Computed values

At the DFT (r2SCAN) level, Co5NiPt4 (No. 47) shows an electric field gradient asymmetry η at the nickel nucleus of 0.02.
According to DFT (r2SCAN), LaMnIrSi2 (No. 119) has an electric field gradient asymmetry η at the manganese nucleus of 0.80.